Simulation summary

hybrid DFT (HSE06) gives AgGdPbS₃ [C2/m, #12] a calculated band gap of 2.0 eV.